Computed values

BEEF-vdW run on Ni₂Mo₃Ta [Fmm2] finished: mean atomic volume = 14.7 A^3/atom
HSE06 run on Ru₃W₄ [R3m] finished: mean atomic volume = 15.1 A^3/atom
r²SCAN run on PtBaSe [P6₃/mmc] finished: calculated density = 8.838 g/cm3, mean nearest-neighbor separation = 2.860 Å, cell length a = 4.477 Å, c-axis lattice parameter = 8.907 Å, mean bond length between the Se site and its 3 nearest neighbours = 2.585 Å
r²SCAN run on Ca₃SbCl₃ [Pm3̄m] finished: total (electronic + ionic) dielectric constant = 17.2
r²SCAN run on NaKO [P4/nmm] finished: ΔH_f = -1.30 eV/atom
HSE06 run on CuSrBaAs₂ [Cmc2₁] (remark: doubtful: this method may have relaxed the cell to another structure than the given one) finished: DOS near E_F (about ±0.2 eV) = 0.509 states/eV per atom
GGA-PBEsol run on PbCr₅ [Cmmm], fixed V₅Pb cell (remark: doubtful) finished: lowest Γ-point phonon frequency excluding acoustic modes (imaginary reported as negative) = 74.42 cm⁻¹
PBEsol+U run on BaFeSeO6 [P312] finished: effective mass of electrons = 1.34 mₑ